Crystal	Space group	System	Method	Remark	Result
bare anatase TiO$_{2}$ (001) slab	-	etch step CH3F(g) → CH3 (on 1 O) + F (on 1 Ti) (CH3F breaking its C-F bond), A = 1.28 nm² per surface cell	r2SCAN+rVV10	the saddle covers only a later part of the step	F-C separation at the saddle point (bond broken in the reaction) 1.99 Å; lower limit of the imaginary vibrational frequency at the transition state 572 cm^-1
non-crystalline In–Ga–Zn oxide with [In]:[Ga]:[Zn] = 1:1:2	-	Zn atom (neighbours O at 1.95, 1.97, 1.98 and 2.00 Å; nearest metal Zn at 2.64 Å), quenched structure 6, no defects	r2SCAN ΔSCF	not checked against measurements; a learned potential made the glass	Zn 2p chemical shift in binding energy, referenced to the average of all Zn sites in the defect-free film -0.29 eV
non-crystalline In–Ga–Zn oxide with [In]:[Ga]:[Zn] = 4:2:3	-	O atom (bonded to 1 In, 1 Ga and 1 Zn; to 3 In and 1 Zn without the defect; 2.40 Å from the defect) at interstitial H (charge -1; as a hydroxyl; nearest metals In at 2.4 Å, In at 2.5 Å, Ga at 2.9 Å, Ga at 2.9 Å and In at 3.1 Å)	r2SCAN meta-GGA	such values missed their lab check; a learned potential made the glass; it may ionize in a larger cell; metals trap two of the electrons, and in HSE06 such forms are almost never as stable as charge +1; includes a lasting rearrangement of the glass	oxygen-17 quadrupolar coupling C_Q 6.10 MHz; electric field gradient asymmetry parameter 0.47
TaSi2	P6222	stoichiometric crystal	r2SCAN + transition-state theory with r2SCAN vibrations	this method missed its lab check on diffusion in compounds; a lower path may exist	Arrhenius activation energy of the c-axis mass-transport diffusion coefficient of Si (not the tracer coefficient) at 300 °C 2.91 eV; log10 of the mass-transport (non-tracer) diffusion coefficient of Si along the c axis in cm²/s at 100 °C -40.8; log10 of the mass-transport (non-tracer) diffusion coefficient of Si along the c axis in cm²/s at 300 °C -27.1; log10 of the mass-transport (non-tracer) diffusion coefficient of Si along the c axis in cm²/s at 400 °C -23.3; D$_{0}$,c(Si), net-transport diffusivity, not tracer 0.03 cm²/s; ΔV* for Si diffusion ∥ c (net transport, not tracer) 1.01 atomic volumes